Computed values

DFT-PBEsol run on Cu4OSe [P-43m] finished: a = 4.666 angstrom, density = 5.707 g/cc, mean NN distance = 1.891 angstrom, min. internuclear distance = 1.827 angstrom
DFT-r2SCAN run on Sc4InN5 [Immm] finished: a = 3.219 angstrom, lattice parameter b = 4.544 angstrom, cell parameter along the c axis = 16.03 angstrom
DFT-PBEsol run on YScGaN3 [P3m1], Cd substituting for Ga, 1 in 4 finished: a = 3.270 angstrom, cell parameter along the c axis = 7.719 angstrom, average distance from the dopant site to its 6 nearest neighbors = 2.328 angstrom, volume change per atom = 2.688 %
DFT-PBEsol run on NiCo2S4 [I4_1/amd], point defect Pt_Ni, substitution level 1/4 finished: a = 6.544 angstrom, cell parameter along the c axis = 9.255 angstrom, average distance from the dopant site to its 4 nearest neighbors = 2.257 angstrom, volume change per atom = 1.924 %
DFT-r2SCAN run on Cd3BeS2Se2 [Cmm2], Ga substituting for Be, 1 in 4 finished: a = 8.161 angstrom, lattice parameter b = 8.262 angstrom, cell parameter along the c axis = 5.801 angstrom, average distance from the dopant site to its 4 nearest neighbors = 2.428 angstrom, volume change per atom = 2.954 %
PBE+D3(BJ) run on Ga2TeSe [P-6m2] finished: a = 3.934 angstrom, cell parameter along the c axis = 16.41 angstrom
DFT-PBEsol run on MgF2 [Pa-3], point defect S_F, substitution level 1/16 finished: a = 5.053 angstrom, average distance from the dopant site to its 3 nearest neighbors = 2.330 angstrom, volume change per atom = 6.816 %
DFT-PBEsol run on defect chalcopyrite ZnIn2Se4, point defect Cd_In (site 1 of 2), 25% Cd doping, +0.75% biaxial strain in the (001) plane finished: a = 5.718 angstrom, cell parameter along the c axis = 11.23 angstrom, average distance from the dopant site to its 4 nearest neighbors = 2.620 angstrom, volume change per atom = -1.547 %